Formula & Symmetry & Functional & Formation energy [eV/atom] & observed \\
\hline
RbBiO$_{2}$ & R$\bar{3}$m & MACE-MPA-0 (machine-learned potential) & -1.41 & - \\
NbN & Fm-3m & r2SCAN & -1.15 & NbN (hexagonal): formation enthalpy = -56.8 kcal/mol \\